DFT results

MACE-MPA-0 (machine-learned potential) predicts that In5Al2P2As5 in R3m, No. 160 has a minimum optical phonon frequency ω_min at the Γ point (imaginary modes negative) of 25.90 cm⁻¹. SevenNet-0+D3(BJ) (machine-learned potential) predicts that HfSiN2O in Cc has a minimum optical phonon frequency ω_min at the Γ point (imaginary modes negative) of 101.0 cm⁻¹. rVV10 predicts that orthorhombic SiS2 has a minimum optical phonon frequency ω_min at the Γ point (imaginary modes negative) of 82.02 cm⁻¹. r2SCAN meta-GGA predicts that the titanium rhenium silicide TiReSi in P-62m, No. 189 (+2% uniaxial strain parallel to [0001]) has a minimum optical phonon frequency ω_min at the Γ point (imaginary modes negative) of 147.6 cm⁻¹. DFT (PBEsol) gives the cesium gold copper oxide Cs2AuCuO2 in C2/m, No. 12 a minimum optical phonon frequency ω_min at the Γ point (imaginary modes negative) of 30.59 cm⁻¹. MACE-MPA-0 (machine-learned potential) gives Zn4STe2Se in Pmm2 a minimum optical phonon frequency ω_min at the Γ point (imaginary modes negative) of 50.93 cm⁻¹. rev-vdW-DF2 gives TaNbW2 in F-43m a minimum optical phonon frequency ω_min at the Γ point (imaginary modes negative) of 161.4 cm⁻¹. PET-OMat-S (machine-learned potential) predicts that ordered Sn0.5Ge0.5Se in R-3m, No. 166 (+1.2% uniaxial strain parallel to [11-20]) has a minimum optical phonon frequency ω_min at the Γ point (imaginary modes negative) of -84.98 cm⁻¹.